DFT results

- GaSb(110) (F$\bar{4}$3m) with a TiPtSn(110) (F$\bar{4}$3m) overlayer: r²SCAN+rVV10 work of separation 2.30 J/m², shortest distance across 2.65 Å, interface dipole 0.345 eV
- Li$_2$ZrF$_6$(10$\bar{1}$0) (P$\bar{3}$1m) with a CaZn$_2$P$_2$(0001) (P$\bar{3}$m1) overlayer: r²SCAN+rVV10 work of separation 0.329 J/m², shortest distance across 2.41 Å, interface dipole 0.861 eV
- Si(111) (Fd$\bar{3}$m) with a SrCaSi(100) (Pnma) overlayer: r²SCAN+rVV10 shortest distance across 2.51 Å
- Nb$_5$Si$_3$(110) (I4/mcm) with a Li(110) (Im$\bar{3}$m) overlayer, fit 4: r²SCAN+rVV10 work of separation 2.37 J/m², shortest distance across 2.52 Å, contact potential -1.63 eV
- Ge(100) (Fd$\bar{3}$m) with a CaS(100) (Fm$\bar{3}$m) overlayer: r²SCAN+rVV10 shortest distance across 2.51 Å, interface dipole -1.85 eV
- interface of β-(Al$_{0.375}$Ga$_{0.625}$)$_2$O$_3$ with β-Al$_{1.25}$In$_{0.5}$Ga$_{0.25}$O$_3$ (substrate: β-Al$_{1.25}$In$_{0.5}$Ga$_{0.25}$O$_3$(010)): a dielectric-dependent hybrid with spin–orbit coupling electron barrier from the first layer into the second -0.330 eV, theoretical first layer's gap 5.71 eV, theoretical second layer's gap 5.59 eV
- F-43m CuBr(110) on Fd-3m Si(100), fit 4: r²SCAN+rVV10 with HSE06 band edges valence offset (film less substrate) -0.636 eV, conduction offset (film less substrate) 0.436 eV
- interface of InGaAs (In content 87.5%) with In$_{0.5}$Al$_{0.3125}$Ga$_{0.1875}$As$_{0.6875}$Sb$_{0.3125}$ (substrate: InP(001)): HSE06 with spin–orbit coupling electron barrier from the first layer into the second 0.601 eV, hole barrier from the first layer into the second -0.178 eV, theoretical first layer's gap 0.369 eV, theoretical second layer's gap 0.793 eV
- Pb(100) (Fm$\bar{3}$m)/CaHCl(001) (P4/nmm) interface: r²SCAN+rVV10 with HSE06 band edges (remark: this method failed a lab check: a barrier's change between two metals on one substrate) electron barrier 1.33 eV, hole barrier 3.59 eV
- Tl$_3$Co/a-HfO$_2$ interface: r²SCAN with HSE06 band edges (remark: a learned potential made the glass; doubtful) hole barrier 3.99 eV
- P6/mmm ZrB2(10-11) on P-43m Cu3TaS4(110): r²SCAN+rVV10 shortest distance across 1.92 Å, interface dipole -1.67 eV
- AlInAs$_2$(100) (P$\bar{4}$m2) [zincblende (110)] deposited on NaHF$_2$(01$\bar{1}$2) (R$\bar{3}$m): r²SCAN+rVV10 with HSE06 band edges valence offset (film less substrate) 6.37 eV, conduction offset (film less substrate) -1.64 eV